Simulation summary

LAK on r2SCAN geometries gives an In atom (bonded to 5 O and 1 H; to 6 O without the defect; 2.10 Å from the defect) at an O vacancy holding two H (charge +2; as one H on metal and a hydroxyl; the missing O was bonded to 4 In; nearest metals In at 2.1 Å, In at 2.5 Å, In at 2.8 Å, In at 2.9 Å and In at 3.5 Å) in amorphous In2O3 (a-In2O3) (remark: such values missed their lab check, which had only other elements; a learned potential made the glass) a C_Q(¹¹⁵In) of -194 MHz.

LAK on r2SCAN geometries predicts that an O atom (bonded to 2 In and 1 Ga; 2.60 Å from the defect) at an O vacancy (charge +2; the missing O was bonded to 1 In and 2 Ga; nearest metals Ga at 2.2 Å, In at 2.5 Å, Ga at 2.7 Å, Ga at 3.2 Å and In at 3.7 Å) in amorphous InGaZnO4 (cooled at 3 K/ps) (remark: such values missed their lab check; a learned potential made the glass; includes a lasting rearrangement of the glass) has an electric quadrupole coupling constant C_Q of the O-17 nucleus of 4.12 MHz.